Simulation summary

Rh2ZrSr [P4/mmm, no. 123]
functional: r²SCAN
ρλ along the worst axis: 20.6 ×10⁻¹⁶ Ω m²

Cu3O2(PO4) [Cmc21]
functional: r²SCAN
mean atomic volume: 11.5 Å³ per atom

MnCrTi [Imma, no. 74]
functional: r²SCAN
logarithmic volume derivative of the magnetic moment: 3.93
bulk modulus of elasticity: 138 GPa

C24H30Ho2O18P6 [P-1, no. 2]
functional: r2SCAN+rVV10
remark: 4f levels left out
pressure coefficient of the band gap dE_g/dP: -75.2 meV/GPa
calculated ∂Eg/∂(ln V): 1.33 eV
calculated logarithmic volume derivative of the minimum direct bandgap: 1.30 eV
bulk modulus of elasticity: 17.7 GPa

CrMgAs2O7 [P21/c, no. 14]
functional: HSE
magnitude of the largest Cr magnetic moment within atomic spheres: 3.10 μB

Pd3Ca4 [C2/m, no. 12]
functional: r²SCAN
bandwidth of hyperbolic dispersion: 0.00 eV
average interband contribution to Im(ε) in the 800–2500 nm range: 22

Cs2SnAs2O6 [P-3m1], 119Sn Mössbauer spectrum
functional: r²SCAN
isomer shift (IS) at the Sn site relative to CaSnO3 or SnO2: 0.18 mm/s
quadrupole splitting ΔEQ of Sn: -0.08 mm/s
main component Vzz of the EFG tensor at Sn: 0.93 ×10²¹ V/m²
EFG asymmetry parameter η at the Sn site: 0.00

Zn2Ir3Hf2 [C2/m, no. 12]
functional: r²SCAN
abs(CQ) for Zn: 20.2 MHz
frequency of the uppermost Zn NQR line: 5.92 MHz